First-principles data

[r2SCAN] LaYS2 [R3m]: imaginary part of the dielectric constant due to interband transitions at 0.5 eV = 13, imaginary part of the dielectric constant due to interband transitions at 0.75 eV = 50, imaginary part of the dielectric constant due to interband transitions at 1 eV = 52, imaginary part of the dielectric constant due to interband transitions at 1.25 eV = 30, imaginary part of the dielectric constant due to interband transitions at 1.5 eV = 13, imaginary part of the dielectric constant due to interband transitions at 2 eV = 3.9